Calculated properties

With B2GP-PLYP-D3(BJ)//ωB97X-D3(BJ), we obtain for the gas-phase dissociative electron attachment e⁻ + Si(CH2Ph)Cl3 → SiCl3⁻ + CH2Ph (remark: not checked against measurements; spin-contaminated) an E$_{th}$ (thermochemical, 0 K) of 0.74 eV.

Calculations on titanium vacancy migration in RuTi [Pm$\bar{3}$m] (self-diffusion, element-rich limits from the pure elements or the onset of spontaneous vacancy formation, other compounds neglected) with optB86b-vdW on r2SCAN geometries (remark: the same calculation in r2SCAN missed its lab check; diffusion in real samples may be far faster) yield an E$_a$ for diffusion, equilibrium c$_v$, Ru-rich of 4.48 eV and an E$_a$ for diffusion, equilibrium c$_v$, Ti-rich of 6.01 eV.